- Ba2Zr7O16 (R-3): a fit to the RPA's screening (on r2SCAN's bands) inverse screening length μ 1.43 Å⁻¹
- potassium tetrasilicate (K2Si4O9) (P-1): a fit to the RPA's screening (on r2SCAN's bands) inverse screening length μ 1.35 Å⁻¹
- Zn2GeSiN4 (P2_1): a fit to the RPA's screening (on r2SCAN's bands) inverse screening length μ 1.43 Å⁻¹
- cristobalite-type boron arsenate: a fit to the RPA's screening (on r2SCAN's bands) inverse screening length μ 1.42 Å⁻¹
- Ca3SbBO3 (P6_3/mmc): a fit to the RPA's screening (on r2SCAN's bands) inverse screening length μ 1.24 Å⁻¹
- CaGa2P2 (P6_3/mmc): a fit to the RPA's screening (on r2SCAN's bands) inverse screening length μ 1.24 Å⁻¹
- scandium orthoaluminate perovskite: a fit to the RPA's screening (on r2SCAN's bands) inverse screening length μ 1.49 Å⁻¹
- ScGaO3 (C2/m): a fit to the RPA's screening (on r2SCAN's bands) inverse screening length μ 1.44 Å⁻¹
- Cd4Te3Se (Pmm2): a fit to the RPA's screening (on r2SCAN's bands) inverse screening length μ 1.14 Å⁻¹
- Zn2GeS4 (I-42m): a fit to the RPA's screening (on r2SCAN's bands) inverse screening length μ 1.27 Å⁻¹
- K2CdO2 (Pbcn): a fit to the RPA's screening (on r2SCAN's bands) inverse screening length μ 1.30 Å⁻¹
- Sm3InS6 (Pnnm): a fit to the RPA's screening (on r2SCAN's bands) inverse screening length μ 1.29 Å⁻¹